DFT results

Task: estimate the ωB97X-D3(BJ) result for the gas-phase protolysis Sc(Me-amd)3 + H2O2 → Sc(Me-amd)2(OOH) + HMe-amd (HMe-amd: N,N'-dimethylacetamidine, Me-amd: N,N'-dimethylacetamidinate).
Answer: Sc-N distance (reacting bond in the first reactant) 2.18 Å, Sc-N Mayer bond order (reacting bond in the first reactant) 0.99, Hirshfeld charge on the Sc in the first reactant 0.50 e, H-O distance (reacting bond in the second reactant) 0.97 Å and H-O Mayer bond order (reacting bond in the second reactant) 0.98

Q: What does ωB97X-D3(BJ) give for an intermediate of the gas-phase ligand exchange Sc(Me-amd)Cp2 + AlCl3 → ScCp2Cl + Al(Me-amd)Cl2 (singlet, with both the old and the new bonds; Me-amd: N,N'-dimethylacetamidinate)?
A: The Sc-N distance (bond that the reaction breaks) is 2.27 Å, the Sc-N Mayer bond order (bond that the reaction breaks) is 0.48, the Al-Cl distance (bond that the reaction breaks) is 2.20 Å, the Al-Cl Mayer bond order (bond that the reaction breaks) is 0.77, the Sc-Cl distance (bond that the reaction forms) is 2.61 Å and the Sc-Cl Mayer bond order (bond that the reaction forms) is 0.53.